Computed values

1. Al₄GeO₈ (space group #12), gap: HSE06: the Bethe-Salpeter equation (on r2SCAN's bands) Bethe-Salpeter binding energy E_b of the first singlet exciton 0.869 eV, energy of the first bright exciton relative to the lowest singlet exciton 656 meV, splitting between the lowest singlet and the first non-dark singlet 656 meV, total oscillator strength of the lowest bright exciton 0.80 per nm³, lowest bright exciton oscillator strength for optimally polarised light 2.4 per nm³, E(S_1) − E(T_1) 234.4 meV
2. AuMn₆As₇O₂₄ (space group #11), V_O[0]: r2SCAN+U ΔM_tot per vacancy 0.00 Bohr magnetons
3. Cu3InTe4 (space group P-4m2), neutral Cu vacancy, Cu-rich: r2SCAN+rVV10 E_f 0.7 eV
4. keatite (SiO2) (space group P43212), Cr on Si's site: the study of a defect (r2SCAN, against HSE06's band edges) ΔH_f of the defect at E_F = E_VBM + E_g/2 in its most favorable growth limit 1.42 eV
5. Au₃Pd₂ (space group #63): DFT-r2SCAN ρ_calc 16.19 g/cm^3, formation energy with respect to competing phases 12 meV per atom, cohesive energy 3.79 eV/atom, total density of states (TDOS) at E_F 0.28 per eV per atom
6. Cr8SnMo7F48 (space group R-3): r2SCAN+U (remark: the magnetic order is undecided) highest magnetic moment on any atom 2.42 Bohr magnetons, μ_0M 0.06 T, energy by which FM order is favored over the best competing order -8 meV per magnetic atom
7. La4IrO7 (space group C2/m): DFT-r2SCAN (remark: the magnetic order is undecided) highest magnetic moment on any atom 0.17 Bohr magnetons, μ_0M 0.02 T, absolute spin polarisation at the Fermi level 26 %, energy by which FM order is favored over the best competing order 0.0 meV per magnetic atom
8. NiGe₈As₇Te₂₀ (space group #8): DFT-HSE06 theoretical bandgap energy 0.0 eV